| crystal | case | functional | remark | 0 K thermochemical threshold energy [eV] |
|---|---|---|---|---|
| electron-impact dissociative attachment of Hf(SiCl3)Cl3 gas forming Hf(SiCl3)Cl2 and Cl⁻ | - | ωB97M-V//ωB97X-D3(BJ) | not checked against measurements | 1.85 |
| electron-attachment-induced fragmentation of vapor-phase BOBr into BBr⁻ and neutral O | - | CCSD(T)//ωB97X-D3(BJ) | not checked against measurements | 8.02 |
| electron-induced fragmentation of a free ZrCl3(NSi2H6) molecule into ZrCl3 + NSi2H6⁺ + 2e⁻ with the ion in a rearranged structure | - | PBE0-D3(BJ)//ωB97X-D3(BJ) | not checked against measurements | 10.40 |
| the gas-phase dissociative ionization e⁻ + TiI4 → TiI3 + I⁺ + 2 e⁻ | - | B2GP-PLYP-D3(BJ)//ωB97X-D3(BJ) | not checked against measurements; includes a large, rough spin-orbit shift | 13.34 |
| gas-phase reaction e + Zn(SiH3) → SiH3⁺ + Zn + 2e | - | r²SCAN-D4//ωB97X-D3(BJ) | not checked against measurements | 9.03 |
| the gas-phase ion-pair formation e⁻ + ZnF(NH2) → ZnF⁺ + NH2⁻ + e⁻ | - | B2GP-PLYP-D3(BJ)//ωB97X-D3(BJ) | not checked against measurements | 12.26 |
| the gas-phase ion-pair formation e⁻ + SiF4(NH3) → SiF4⁻ + NH3⁺ + e⁻ | - | B2GP-PLYP-D3(BJ)//ωB97X-D3(BJ) | not checked against measurements | 10.74 |
| gas-phase ion-pair formation e⁻ + MoCl4(NMe2) → MoCl3(NMe2)⁺ + Cl⁻ + e⁻ | - | PBE0-D3(BJ)//ωB97X-D3(BJ) | not checked against measurements | 6.25 |
| gas-phase electron-impact dissociative ionization W(CO)(N2) + e⁻ → CO⁺ + W(N2) + 2e⁻ | - | B2GP-PLYP-D3(BJ)//ωB97X-D3(BJ) | not checked against measurements; includes a large, rough spin-orbit shift; a ground state's spin is unsure | 15.41 |
| gas-phase dissociative ionization e⁻ + CoCl2(py) → CoCl(py) + Cl⁺ + 2 e⁻ | py: pyridine | PBE0-D3(BJ)//ωB97X-D3(BJ) | not checked against measurements | 16.81 |
| the gas-phase dissociative electron attachment e⁻ + GaMe2(hfac) → GaMe2 + hfac⁻ | hfac: hexafluoroacetylacetonato | r²SCAN-D4//ωB97X-D3(BJ) | not checked against measurements | 0.83 |
| gas-phase dissociative ionization e⁻ + SnMe(NH2)3 → Sn(NH2)3 + CH3⁺ + 2 e⁻ | - | CCSD(T)//ωB97X-D3(BJ) | not checked against measurements | 12.66 |